At the r2SCAN level, LiLa2IrO6 in P2_1/c shows an electron mass (at 14° from c) of 3.1 m_e, an electron mass (at 14° from the normal to the bc plane) of 6.5 m_e and an electron mass (along b) of 17 m_e.